First-principles data

Interstitial copper (Cu_i) in cubic aluminum phosphide (net charge +1 e) was studied in hybrid DFT (HSE06), where its Cu–P distance to the 4 nearest P neighbors equals 2.39 angstrom, its Cu–P stretching force constant for the 4 nearest P neighbors equals 2.7 eV/Å², its Cu–Al distance to the 6 nearest Al neighbors equals 2.79 angstrom and its Cu–Al stretching force constant for the 6 nearest Al neighbors equals 1.1 eV/Å².